Computed values

Q: What does ωB97M-V//ωB97X-D3(BJ) give for gaseous Ta(tBu)Cl4 (name: (tert-butyl)tetrachlorotantalum) (remark: not checked against measurements)?
A: The vertical ionization energy is 10.03 eV, the adiabatic ionization potential is 8.18 eV, the vertical electron affinity (VEA) is 2.04 eV, the EA (adiabatic) is 2.35 eV and the vertical electron detachment energy of the anion is 2.61 eV.

Q: What does r²SCAN-D4//ωB97X-D3(BJ) give for gaseous Zr(GeH3)Cl3 (name: trichloro(germyl)zirconium) (remark: not checked against measurements)?
A: The vertical ionization energy is 9.35 eV, the adiabatic ionization potential is 8.70 eV, the vertical electron affinity (VEA) is 1.29 eV, the EA (adiabatic) is 1.78 eV and the vertical electron detachment energy of the anion is 2.13 eV.

Q: What does PBE0-D3(BJ)//ωB97X-D3(BJ) give for gaseous GaMe2(dmp) (name: (3-dimethylaminopropyl)dimethylgallium) (remark: not checked against measurements)?
A: The vertical ionization energy is 8.14 eV and the adiabatic ionization potential is 7.17 eV.

Task: estimate the PBE0-D3(BJ)//ωB97X-D3(BJ) result for gaseous Si(nPr)Cl3 (name: trichloro(propyl)silane) (remark: not checked against measurements).
Answer: vertical ionization energy 10.62 eV, adiabatic ionization potential 9.84 eV and vertical electron detachment energy of the anion 2.54 eV

Task: estimate the CCSD(T)//ωB97X-D3(BJ) result for gaseous SiF3(NH2) (name: aminotrifluorosilane) (remark: not checked against measurements).
Answer: vertical ionization energy 11.51 eV and adiabatic ionization potential 10.68 eV

Q: What does ωB97M-V//ωB97X-D3(BJ) give for gaseous SeMe(NHMe) (name: methyl(methylamido)selenium) (remark: not checked against measurements)?
A: The vertical ionization energy is 8.47 eV and the adiabatic ionization potential is 7.52 eV.

Q: What does ωB97M-V//ωB97X-D3(BJ) give for gaseous BMe2(NH2) (name: aminodimethylborane)?
A: The vertical ionization energy is 10.52 eV.

Q: What does r²SCAN-D4//ωB97X-D3(BJ) give for gaseous Hf(SMe)4 (name: tetrakis(methanethiolato)hafnium) (remark: not checked against measurements)?
A: The vertical ionization energy is 8.12 eV, the adiabatic ionization potential is 7.94 eV, the vertical electron affinity (VEA) is 0.45 eV, the EA (adiabatic) is 1.05 eV and the vertical electron detachment energy of the anion is 1.40 eV.

Q: What does PBE0-D3(BJ)//ωB97X-D3(BJ) give for gaseous nOctSH (name: 1-octanethiol)?
A: The vertical ionization energy is 8.84 eV and the adiabatic ionization potential is 8.35 eV.

Q: What does ωB97M-V//ωB97X-D3(BJ) give for gaseous TaCl4(OSiH3) (name: tetrachloro(siloxo)tantalum) (remark: not checked against measurements)?
A: The vertical ionization energy is 11.01 eV, the adiabatic ionization potential is 9.85 eV, the vertical electron affinity (VEA) is 2.09 eV, the EA (adiabatic) is 2.44 eV and the vertical electron detachment energy of the anion is 2.83 eV.

Q: What does B2GP-PLYP-D3(BJ)//ωB97X-D3(BJ) give for gaseous [AlMe2(OiPr)]2 (name: isopropoxodimethylaluminium dimer) (remark: not checked against measurements)?
A: The vertical ionization energy is 8.68 eV and the adiabatic ionization potential is 8.06 eV.

Task: estimate the r²SCAN-D4//ωB97X-D3(BJ) result for gaseous SeMeCl (name: chloro(methyl)selenium) (remark: not checked against measurements).
Answer: vertical ionization energy 8.69 eV, adiabatic ionization potential 8.62 eV, EA (adiabatic) 1.56 eV and vertical electron detachment energy of the anion 2.79 eV

Task: estimate the ωB97M-V//ωB97X-D3(BJ) result for gaseous WO2 (name: tungsten dioxide) (remark: not checked against measurements; spin-contaminated).
Answer: vertical ionization energy 8.89 eV, adiabatic ionization potential 8.83 eV, vertical electron affinity (VEA) 2.00 eV, EA (adiabatic) 2.18 eV and vertical electron detachment energy of the anion 2.40 eV

Q: What does B2GP-PLYP-D3(BJ)//ωB97X-D3(BJ) give for gaseous tBuBr (name: tert-butyl bromide)?
A: The vertical ionization energy is 9.89 eV.

Q: What does ωB97M-V//ωB97X-D3(BJ) give for gaseous Hf(NH2) (name: amidohafnium) (remark: not checked against measurements; spin-contaminated)?
A: The vertical ionization energy is 6.36 eV and the adiabatic ionization potential is 6.25 eV.

Task: estimate the ωB97M-V//ωB97X-D3(BJ) result for gaseous PhNO2 (name: nitrobenzene).
Answer: vertical ionization energy 10.02 eV, adiabatic ionization potential 9.77 eV and EA (adiabatic) 1.06 eV